Simulation summary

formula & space group & case & theory & remark & formation energy with the Fermi level at midgap [eV] \\
\hline
NH4CsF2 & Pnma & F self-interstitial, in equilibrium with the phases into which the crystal would decompose & r2SCAN with HSE06 band edges & - & 2.09 \\
C16H10Cl4O6Zn & P-1 & substitutional S impurity at the O site, site 2i at 0.17 0.54 0.57, in equilibrium with the phases into which the crystal would decompose & r2SCAN+rVV10 with HSE06 band edges & Its formation energy is below zero at every Fermi level, so either the crystal takes up this defect in bulk, or a competing phase that would limit it isn't listed & -0.20 \\
HgBeS2 & I-42d & S vacancy, in the growth that favours it most & r2SCAN with HSE06 band edges & further charges may be stable & 1.32 \\
Ag2BeSnSe4 & I-42m & Sn on the Be site, in the growth that favours it most & r2SCAN+rVV10 with HSE06 band edges & further charges may be stable & 0.96 \\
WSeS & P-3m1 & S vacancy, site 2d at 1/3 2/3 0.94, in the growth that favours it most & r2SCAN+rVV10 with HSE06 band edges & - & 2.29 \\
SbS2 & C2/m & S vacancy, site 4i at 0.49 0 0.68, in the growth that favours it most & r2SCAN+rVV10 with HSE06 band edges & further charges may be stable & 0.54 \\
Sr4As2O & I4/mmm & As self-interstitial, in the growth that favours it most & r2SCAN+rVV10 with HSE06 band edges & - & 1.06 \\
inverse spinel MgGa2O4 & Imma & substitutional Li impurity at the Mg site, in the growth that favours it most & r2SCAN with HSE06 band edges & further charges may be stable & 1.16 \\
Mg3TeO6 & R3 & Te self-interstitial, in the growth that favours it most & r2SCAN with HSE06 band edges & further charges may be stable & 5.09 \\
RuMo2Se4 & P-1 & substitutional I impurity at the Se site, site 2i at 0.28 0.79 0.78, in the growth that favours it most & r2SCAN with HSE06 band edges & - & 0.75 \\
BaPr2Sc2O7 & P4_2/mnm & O vacancy, site 8j at 0.31 0.31 0.29, in the growth that favours it most & r2SCAN with HSE06 band edges & further charges may be stable & -1.36 \\
Ca9CdO10 & C2/m & substitutional Dy impurity at the Ca site, site 4h at 0 0.3 0.5, in the growth that favours it most & r2SCAN with HSE06 band edges & further charges may be stable & 0.04 \\